formula, symmetry, case, theory, remark, result
c-BN, -, "La–vacancy complex (LaB–VB), in the lowest form on its migration path", HSE06, not checked against measurements, "relaxation volume of the defect with charge -3, electron chemical potential at the VBM 25.0 Å3; relaxation volume for q = -3, EF at the CBM 23.4 Å3"
HfO2, Pca21, "C on O's site next to Ta on Hf's site, in its lowest form at each charge", r2SCAN, not checked against measurements, "relaxation volume of the defect with charge +3, electron chemical potential at the VBM 4.3 Å3; relaxation volume for q = +3, EF at the CBM 9.7 Å3; change in formation energy per unit tensile biaxial strain in the (001) plane for charge state +3 with the Fermi level at the valence band maximum -92 meV/%; formation energy change per unit tensile strain under [100] uniaxial stress, q = +3, EF at the valence band maximum -45 meV/%"
3C-SiC, F-43m, "interstitial Ta, in the lowest form on its migration path", r2SCAN, not checked against measurements, "relaxation volume of the defect with charge +4, electron chemical potential at the VBM 17.6 Å3; relaxation volume for q = +4, EF at the CBM 15.8 Å3"
TiC, "Fm-3m, #225", "N trapped at a vacancy of C, N next to 6 Ti", r2SCAN, "rough, from a coarse k-mesh", V_rel -1.7 Å3
alpha-Al2O3, R-3c, "Ga on Al's site next to interstitial H, in its lowest form at each charge", HSE06, not checked against measurements, "relaxation volume of the defect with charge +1, electron chemical potential at the VBM 5.9 Å3; relaxation volume for q = +1, EF at the CBM 14.1 Å3; change in formation energy per unit tensile biaxial strain in the (001) plane for charge state +1 with the Fermi level at the valence band maximum -55 meV/%; lowest slope of formation energy vs. tensile strain among defect orientations, uniaxial stress along [100], charge +1, Fermi level at the valence band maximum -53 meV/%; strain coefficient of the formation energy (tension positive) for uniaxial loading along [100] with free lateral relaxation, most positive over orientations, charge +1, Fermi level at EV 5 meV/%"
2H-AlN, -, "Be–Li complex (BeAl–LiAl), in its lowest form at each charge", r2SCAN, the pair may not be bound; not checked against measurements, "relaxation volume of the defect with charge -2, electron chemical potential at the VBM 0.0 Å3; relaxation volume for q = -2, EF at the CBM -13.5 Å3; change in formation energy per unit tensile biaxial strain in the (001) plane for charge state -2 with the Fermi level at the valence band maximum -216 meV/%; lowest slope of formation energy vs. tensile strain among defect orientations, uniaxial stress along [100], charge -2, Fermi level at the valence band maximum -85 meV/%; strain coefficient of the formation energy (tension positive) for uniaxial loading along [100] with free lateral relaxation, most positive over orientations, charge -2, Fermi level at EV -71 meV/%"
baddeleyite (ZrO2), -, "Al–Cl complex (AlZr–ClO), in its lowest form at each charge", HSEsol, not checked against measurements, "Ω_rel at q = 0 4.8 Å3; strain derivative of the formation energy in charge state 0 under tensile biaxial strain in the (001) plane 24 meV/%; strain derivative of the defect formation energy under uniaxial tension along [100], charge state 0 -19 meV/%"
hexagonal GaN, -, "Cd–Li complex (Cd_Ga–Li_i), in its lowest form at each charge", HSEsol, not checked against measurements, "Ω_rel at q = 0 12.0 Å3; strain derivative of the formation energy in charge state 0 under tensile biaxial strain in the (001) plane -226 meV/%; lowest slope of formation energy vs. tensile strain among defect orientations, uniaxial stress along [100], charge 0 -79 meV/%; strain derivative of the defect formation energy for uniaxial stress along [100] (tensile strain positive), charge state 0, maximum over defect orientations -70 meV/%"
zinc-blende InP, F-43m, "Co on In's site, in its lowest form at each charge", DD-r²SCAN, -, "relaxation volume of the defect with charge -1, electron chemical potential at the VBM -15.2 Å3; relaxation volume for q = -1, EF at the CBM -29.2 Å3; change in formation energy per unit tensile biaxial strain in the (001) plane for charge state -1 with the Fermi level at the valence band maximum 61 meV/%; formation energy change per unit tensile strain under [110] uniaxial stress, q = -1, EF at the valence band maximum 30 meV/%"
ZrSi2, Cmcm, interstitial C next to a vacancy of Zr, r2SCAN, -, relaxation volume V_rel calculated with a supercell of 216 lattice sites -1.8 Å3; nearest defect atom–Si distance 1.84 Å; d(C–vac) 1.59 Å; QTAIM charge of the C defect atom -2.61 e
sinoite (Si2N2O), -, "Sc replacing Si (ScSi), in its lowest form at each charge", DD-r²SCAN, not checked against measurements, "relaxation volume of the defect with charge -1, electron chemical potential at the VBM 14.9 Å3; relaxation volume for q = -1, EF at the CBM 4.7 Å3; change in formation energy per unit tensile biaxial strain in the (001) plane for charge state -1 with the Fermi level at the valence band maximum -261 meV/%; formation energy change per unit tensile strain under [100] uniaxial stress, q = -1, EF at the valence band maximum -149 meV/%"
CaF2, "Fm-3m, #225", "Na–H complex (Na_Ca–H_i), in its lowest form at each charge", HSE06, not checked against measurements, "Ω_rel at q = 0 5.0 Å3; lower bound over defect orientations of the formation energy change per unit tensile biaxial strain in the (001) plane, defect charge 0 -75 meV/%; (dE_f/dε_∥)_max over orientations, (001) biaxial strain, tension positive, q = 0 -21 meV/%; lowest slope of formation energy vs. tensile strain among defect orientations, uniaxial stress along [110], charge 0 -46 meV/%; strain derivative of the defect formation energy for uniaxial stress along [110] (tensile strain positive), charge state 0, maximum over defect orientations 7 meV/%"